DFT results

CsHO in Cmc21, +1.5% biaxial strain in the (001) plane; AK13; calculated band-gap energy: 6.20 eV
Pd5CdAs in P4/mmm; MS-PBEl; calculated band-gap energy: 0.00 eV